DFT results

N on O's site with added H near the interface of amorphous Al2O3 on bixbyite In2O3(001), 7.2 Å into the bixbyite In2O3 from interface 1 / HSE06 hybrid DFT (remark: one site in one model; the defect moves or rebonds away from this site; an unsure charge correction; the passivant doesn't stay bonded at the defect; includes a wider rearrangement of the stack; its depth differs with its charge; not checked against measurements) / binding energy (positive if bound) relative to interstitial H 7.3 Å into the bixbyite In2O3 (Fermi level at mid-gap of bixbyite In2O3): -0.02 eV